Simulation summary

r2SCAN+U gives the (1 0 0) surface of Mg₉V₁₆O₂₅ (C2/m) an E_vac − E_VBM of 2.04 eV.